Simulation summary

With r2SCAN, we obtain for Sn<sub>2</sub>Cd<sub>3</sub>SeTe<sub>4</sub> (I4mm) a formation energy of -0.4 eV per atom.
Calculations on the Ru-Ga compound RuGa<sub>2</sub> (P4/mmm) with r2SCAN yield a density of 7.962 g/cm³, a mean distance to the nearest neighbour of 2.536 Å, a lattice constant a of 4.198 Å, a lattice constant c of 2.847 Å and a mean distance from the Ga site to its 15 nearest neighbours of 3.218 Å.
Calculations on Ga<sub>2</sub>Si<sub>2</sub>Se<sub>7</sub> (C2/m) with r2SCAN yield an elastic Debye temperature of 239.7 K.
Calculations on the tantalum palladium sulfide Ta<sub>2</sub>PdS<sub>6</sub> (C2/m) (+3% biaxial strain in the (100) plane, other dimensions held) with r²SCAN+D3(BJ) yield a mean distance to the nearest neighbour of 2.419 Å, a shortest distance from S to its first shell of neighbours of 2.342 Å and a longest distance from S to its first shell of neighbours of 2.624 Å.